Simulation summary

Q: What does SevenNet-0 (machine-learned potential) give for Zn2HfSiO6 [R3] (remark: without LO-TO splitting)?
A: The ω_max(Γ) is 809 cm-1.